First-principles data

Q: What does optPBE-vdW give for ilmenite-type ZnGeO3 (space group R-3)?
A: The calculated band gap is 2.12 eV.

Task: estimate the MACE-MPA-0 (machine-learned potential) result for Ni3Al2Sn (space group P-3m1).
Answer: modulus of rigidity (Hill average) 31.80 GPa, Hill-averaged Young's modulus 88.91 GPa, elastic constant C11 233.0 GPa, elastic constant C12 117.2 GPa, elastic constant C13 113.7 GPa and elastic constant C33 171.1 GPa

Q: What does HISS give for Ga2Al2As3Sb (space group Cmm2)?
A: The calculated band gap is 1.48 eV.

Q: What does SevenNet-0 (machine-learned potential) give for Hf2Mn3Ir (space group R-3m) (biaxially strained by -2% in the (11-20) plane) (remark: not the ground state; doubtful: it relaxed to a cell whose proportions differ from the given one's by over 8%)?
A: The volume is 14.5 Å³ per atom.

Q: What does PBEsol on HSE06 bands + spin-orbit coupling give for ordered In0.5Ga0.5N (space group P-4m2) (biaxially strained by -1% in the (100) plane)?
A: The 300 K electron mobility averaged over x, y and z is 3018 cm² V⁻¹ s⁻¹, the average in-plane electron mobility at room temperature (strain plane) is 2918 cm² V⁻¹ s⁻¹, the electron mobility μ⊥ (perpendicular to the strained plane, T = 300 K) is 3218 cm² V⁻¹ s⁻¹, the hole mobility μh at room temperature (averaged over directions) is 179.0 cm² V⁻¹ s⁻¹, the mean mobility of holes parallel to the strained plane at room temperature is 249.8 cm² V⁻¹ s⁻¹ and the hole mobility μ⊥ at room temperature (perpendicular to the strain plane) is 37.56 cm² V⁻¹ s⁻¹.

Task: estimate the SevenNet-0 (machine-learned potential) result for IrSbP (space group P21/c) (-3% biaxial strain in the (001) plane).
Answer: strain energy 15.81 meV atom⁻¹ and average in-plane stress (tensile positive) -4.412 GPa

Task: estimate the GGA-PBEsol result for MnSTe (space group F-43m).
Answer: longitudinal acoustic velocity (polycrystalline average) 4.380 km s⁻¹, aggregate shear-wave velocity VS 2.449 km s⁻¹ and elastic Debye temperature θD 307.4 K

Q: What does HSE give for LaScN2 (space group P3m1)?
A: The calculated direct gap Eg,dir is 1.008 eV.